Calculated properties

Calculations on a single O vacancy near where Al2O3 meets the In-terminated (001) face of InP (0.1 Å into the amorphous Al2O3 from interface 1, the upper cation-terminated (001) face of InP against Al2O3) with DFT-r2SCAN (remark: one site in one model; includes a wider rearrangement of the stack; a lower structure may be missing; the same calculation in HSE06 missed its lab check) yield a (+2/0) charge transition level above the VBM of InP of 0.11 eV.